First-principles data

When an Ag atom dissolved interstitially in amorphous SiO2 (charge state q = -1, lowest-energy site per supercell, averaged over supercells) is calculated with r2SCAN (remark: this method missed its lab check; a learned potential made the glass), the distance from Ag to its nearest atom is 2.41 Å.
We ran PBEsol on Ag on Cu's site at the 1/2⟨110⟩ 60° dislocation in Cu (Fm-3m) (Burgers vector 1/2⟨110⟩, line along ⟨110⟩, glide plane (111), one defect per 7.6 Å of line) and found that its distance from Ag to its nearest atom (at the core) is 2.53 Å, its Löwdin charge of Ag (at the core) is 0.20 e, its distance of its best site from the core's centre is 3.5 Å and its excess Voronoi volume of its best site in the clean core is 5.9 %.